Simulation summary

## Nb2WCN2 [#6]
SevenNet-l3i5 (machine-learned potential) results
frequency of the lowest Γ-point optical mode (negative values denote imaginary frequencies): 69.00 cm⁻¹

## LiAg3Ir2O6 [#12], -3% axial strain in the [010] direction
DFT-PBEsol results
mean density of states in a window of roughly ±0.4 eV centred on E_F: 0.579 states/eV per atom
highest spin magnetic moment among all atomic sites: 0.000 μB

## SnTiN2 [#166]
PET-OMAD-S (machine-learned potential) results
polycrystalline shear modulus in the Voigt-Reuss-Hill approximation: 75.53 GPa
Young's modulus (Voigt–Reuss–Hill average): 196.2 GPa
elastic stiffness coefficient c11: 316.1 GPa
elastic stiffness coefficient c12: 86.58 GPa
elastic stiffness coefficient c13: 86.64 GPa
elastic stiffness coefficient c33: 307.6 GPa

## cadmium(II) selenide [#154]
PET-OMAD-S+D3(BJ) (machine-learned potential) results
remark: doubtful
elastic stiffness coefficient c44: 43.27 GPa
isotropic Poisson ratio (VRH): 0.319
polycrystalline P-wave velocity: 4.101 km/s
polycrystalline shear wave velocity: 2.116 km/s
Debye temperature from elastic wave velocities: 253.6 K
experimental value: CdSe (P63mc): Poisson's ratio = 0.37, longitudinal speed of sound = 3.86 km/s (single crystal, 300 K, piezoelectrically active mode), transverse speed of sound = 1.54 km/s (single crystal, 300 K, piezoelectrically active shear mode), Debye temperature = 181 K

## Mn2ZnAl [P4/mmm], -1.6% uniaxial strain along [001]
PET-OMat-S (machine-learned potential) results
atomic volume: 13.3 Å³/atom

## WNbSe2Te2 [#156]
rev-vdW-DF2 results
atomic volume: 24.5 Å³/atom

## Ge2PBr, isolated sheet, ε_biax = -2% in plane
DFT-r2SCAN results
CBM depth below vacuum: 4.17 eV

## Pb4SnS5 [#71]
DFT-r2SCAN results
atomic volume: 26.3 Å³/atom

## NaLiO8Cl2 [Amm2], +2.4% biaxial strain in the (100) plane
DFT-PBE results
remark: doubtful
a-axis lattice constant: 6.905 Å
lattice constant c: 7.087 Å
longest Li–neighbour distance in the first coordination sphere: 2.389 Å

## MoNiGeSi [#11]
DFT-PBEsol results
calculated energy gap: 0.00 eV

## Al3BP3Sb [P3m1]
PET-OMat-S (machine-learned potential) results
B_0: 76 GPa

## Ge2C3 [#160]
rVV10 results
atomic volume: 11.7 Å³/atom

## ordered In0.2Ga0.2Al0.6P [#44], +1.2% (010) biaxial strain
PBE+D4 results
atomic volume: 21.6 Å³/atom

## K2TaNbO6 [P4/mmm], +3.6% shear strain between [001] and [100]
DFT-PBEsol results
remark: doubtful
hole effective mass (harmonic mean over directions): 1.508 m0

## ordered MgS0.25Se0.25Te0.5 [#38]
PBE0@PBE results
calculated energy gap: 3.30 eV

## lithium ferrophosphate [#43], non-spin-polarized
DFT-PBE results
energy difference E − E(FM start): 1799 meV per Fe atom

## Zn2SeTe [R3m], +3% uniaxial strain along [0001]
HSE06@PBE results
calculated energy gap: 1.22 eV
experimental value: unstrained ZnSe0.5Te0.5 (alloy, F-43m): band gap = 2.12 eV

## ReWTe3S, isolated sheet
DFT-r2SCAN results
mean distance to the closest neighbouring atom: 2.539 Å
vertical distance between the top and bottom atoms: 4.107 Å
a-axis lattice constant: 6.629 Å
lattice parameter b: 12.49 Å
mean first-shell distance at the Re site: 2.357 Å

## ordered MoS0.5SeTe0.5 [#156], +1% (0001) biaxial strain
WC results
m_e*: 0.66 m0

## NaLaSi4 [Pmmm]
DFT-PBEsol results
atomic volume: 20.8 Å³/atom

## WMoN2 [Pmma]
DFT-r2SCAN results
atomic volume: 10.1 Å³/atom

## Pt3Pb2TeS [#160], -1.5% axial strain in the [0001] direction
DFT-PBE results
a-axis lattice constant: 6.364 Å
lattice constant c: 14.30 Å
ρ: 11.52 g/cm3
mean distance to the closest neighbouring atom: 2.551 Å
shortest S nearest-neighbour distance: 2.326 Å
longest S–neighbour distance in the first coordination sphere: 2.326 Å

## beta-TaNO [#14], +0.75% axial strain in the [100] direction
DFT (LDA) results
m_e*: 0.82 m0

## ordered PbS0.5Se0.5 [#166]
PET-MAD-S 1.6 (machine-learned potential) results
B_0: 52 GPa

## Cu3Au3Sn2 [#38]
DFT-PBEsol results
ρ: 12.79 g/cm3
mean distance to the closest neighbouring atom: 2.656 Å
a-axis lattice constant: 4.338 Å
lattice parameter b: 6.050 Å
lattice constant c: 10.09 Å
mean first-shell distance at the Cu site: 2.718 Å

## ReMoO6 [P4/mmm]
CHGNet 0.3.0 (machine-learned potential) results
B_0: 192 GPa

## ordered Hf0.5Zr0.5O2 [#7], +2% (010) biaxial strain
PET-OMat-S (machine-learned potential) results
energy relative to the unstrained structure: 12.27 meV atom⁻¹
avg. in-plane stress (+ = tension): 8.552 GPa

## NaSnFBr2 [P4/mmm]
PET-MAD-S 1.6 (machine-learned potential) results
elastic stiffness coefficient c44: 1.28 GPa

## BAlPSb [#156]
optB86b-vdW results
m_e*: 0.27 m0

## Sr2SnS4 [#40]
mBJ results
hole effective mass (harmonic mean over directions): 1.443 m0

## Au2Ni3Sn2 [#12], -1.5% axial strain in the [001] direction
DFT-PBE results
a-axis lattice constant: 12.16 Å
lattice parameter b: 4.054 Å
lattice constant c: 5.203 Å
ρ: 10.98 g/cm3
mean distance to the closest neighbouring atom: 2.589 Å
shortest Ni nearest-neighbour distance: 2.578 Å

## NaYBi6 [#123], under 4.5 GPa
PET-OMAD-S (machine-learned potential) results
atomic volume: 27.0 Å³/atom